DFT results

formula & symmetry & system & method & remark & result & expt. \\
\hline
EuTiO$_{3}$Cl & - & (100)-oriented film, about 9 Å thick, with S for the outermost O & HSE12 & - & calculated energy band gap 2.6 eV & - \\
NaCeSe$_{2}$ & R$\bar{3}$m & - & B1WC & - & highest spin moment of any atom 0.984 μ_B & - \\
Ag$_{2}$PdF$_{4}$ & P2$_{1}$/c & - & PBEsol & - & B$_{0}$ 61 GPa & - \\
Ti$_{2}$Rh & I4/mmm & Na$_{Rh}$ center, 1 in 9 & r2SCAN & - & average DOS within approximately ±0.4 eV of the Fermi level 0.626 states/eV per atom & - \\
Ti$_{2}$TaRuAl$_{4}$ & Pmm2 & - & r2SCAN & - & lattice parameter a 3.875 Å; b-axis lattice constant 3.969 Å; c 8.109 Å & - \\
TaSe$_{3}$ & P2$_{1}$/m & Cu$_{Ta}$ center (site 2 of 2), 1 in 8 & MACE-MPA-0 (machine-learned potential) & doubtful: it includes the strain energy of another functional's geometry & substitution energy E$_{sub}$ 3.2 eV & - \\
TcCl$_{3}$ & C2/m & nanosheet, 3 layers & rVV10 & - & average DOS within approximately ±0.2 eV of the Fermi level 1.166 states/eV per atom & - \\
MoIr$_{2}$Co & Amm2 & - & r2SCAN+rVV10 & - & average DOS within approximately ±0.4 eV of the Fermi level 0.583 states/eV per atom; spin polarization near E$_{F}$ 11.96 %; highest spin moment of any atom 1.544 μ_B & - \\
YAgHfS$_{4}$ & Imma & neutral V$_{Y}$ center, 28-atom cell, from the pure elements & r2SCAN & - & defect formation enthalpy ΔH$_{f}$ 9.4 eV & - \\
GaAl$_{2}$As$_{3}$(100) & Pmn2$_{1}$ & 10.0 Å film & optB86b-vdW & doubtful: it includes the strain energy of another functional's geometry & specific surface energy 0.9 J m⁻² & - \\
Zr$_{5}$Ga$_{3}$O & P6$_{3}$/mcm & Pb$_{Zr}$ center (17-fold site), 1 in 20 & PET-OMAD-S (machine-learned potential) & - & substitution energy E$_{sub}$ 2.2 eV & - \\
Ti$_{4}$GeN$_{3}$ & P6$_{3}$/mmc & - & MACE-MPA-0 (machine-learned potential) & - & E$_{f}$ -1.5 eV per atom & - \\
Ti$_{3}$TaC$_{2}$ & R$\bar{3}$m & B$_{C}$ center (next to 6 Ti), 1 in 8 & r2SCAN & - & substitution energy E$_{sub}$ 1.2 eV & - \\
Sc$_{2}$HfZrRh$_{12}$ & I4/mmm & - & SG4 & doubtful: it includes the strain energy of another functional's geometry & alloy formation enthalpy from the P4/mmm parent compounds ScZrRh$_{6}$ and ScHfRh$_{6}$ -0.241 meV/atom & - \\
Co$_{5}$Ga$_{3}$Sn$_{2}$ & P2$_{1}$/m & neutral Sn$_{i}$ center, 40-atom cell, from the pure elements & HSE06 & doubtful: it includes the strain energy of another functional's geometry & defect formation enthalpy ΔH$_{f}$ 1.3 eV & - \\
Hf2ZnSi & - & (010) film, about 9 Å thick (on the ordered crystal's own axes), with Hg for the outermost Zn & PBEsol & - & average DOS within approximately ±0.2 eV of the Fermi level 0.892 states/eV per atom & - \\
Zn2SeTe & I-42d & (110) surface, 6.2 Å film & N12-SX & - & calculated lowest direct bandgap 2.721 eV & bulk ZnSe0.5Te0.5 (alloy, F-43m): band gap 2.12 eV \\
LiCrBr$_{4}$ & - & neutral V$_{Cr}$ center in a sheet, 36-atom cell & r2SCAN+rVV10 & - & total magnetization of the cell 12 μ_B; highest spin moment of any atom 2.961 μ_B & - \\
HfVSi$_{2}$O$_{7}$ & C2 & Se$_{O}$ center (site 1 of 4), 1 in 21 & PBEsol & - & substitution energy E$_{sub}$ 5.2 eV & - \\
Sc$_{2}$Ni$_{5}$Cu$_{5}$ & Pmmm & neutral V$_{Sc}$ center (next to 10 Cu and 8 Ni), 24-atom cell, from the pure elements & HSE06 & doubtful: it includes the strain energy of another functional's geometry & defect formation enthalpy ΔH$_{f}$ 3.4 eV & - \\
MoO$_{2}$ & - & (111)-oriented film, about 8 Å thick, with S for the outermost O & MGGAC & - & highest spin moment of any atom 1.823 μ_B & - \\
MnSbTe & P3m1 & nanosheet, 1 layer & rVV10 & - & average nearest-neighbor distance 2.704 Å; vertical height h between the lowest and highest atoms 3.575 Å; lattice parameter a 3.549 Å & - \\
Ba$_{3}$AlN$_{3}$(0001) & P6$_{3}$/m & 11.1 Å film & PBEsol+D3(BJ) & doubtful: it includes the strain energy of another functional's geometry & specific surface energy 0.8 J m⁻² & - \\
NbTe4 & C2/c & Cu substituting for Nb, 1 in 6 & LDA & doubtful: it includes the strain energy of another functional's geometry & substitution energy E$_{sub}$ 3.0 eV & - \\
TiAu$_{3}$Zn$_{2}$(110) & P4/mmm & 4.3 Å film & WC & doubtful: it includes the strain energy of another functional's geometry & specific surface energy 1.5 J m⁻² & - \\
Sn$_{4}$GeS$_{4}$Se$_{6}$ & Cm & nanosheet, 2 layers & LDA & - & CBM effective mass 0.33 m_e & - \\
Li$_{5}$NbO$_{5}$ & C2/c & neutral V$_{Nb}$ center, 44-atom cell & HSE06 & - & maximum host-atom displacement Δr$_{max}$ 1.595 Å & - \\
SrRu$_{2}$Ge$_{2}$ & I4/mmm & - & PBEsol+DMFT & - & maximum dynamically screened moment of a d shell in the paramagnetic state 0.083 μ_B; largest instantaneous d-electron local moment 1.438 μ_B; m*/m$_{band}$ 1.119 & - \\
fergusonite DyNbO$_{4}$(010) & - & 5.5 Å film & PBEsol & - & average nearest-neighbor distance 1.904 Å; film thickness t from the outermost nuclear positions 4.619 Å; minimum distance between any two atoms 1.836 Å & - \\
Sc$_{15}$BiTe$_{4}$Se$_{4}$ & P1 & - & HSE06 & - & average DOS within approximately ±0.4 eV of the Fermi level 0.647 states/eV per atom & - \\
CaInN & P4/nmm & neutral V$_{Ca}$ center, 24-atom cell, from the pure elements & mBEEF & doubtful: it includes the strain energy of another functional's geometry & defect formation enthalpy ΔH$_{f}$ 5.2 eV & - \\
Pt8Ag & I4/mmm & (100) surface, 20.2 Å film & HLE17 & - & work function φ 6.2 eV & - \\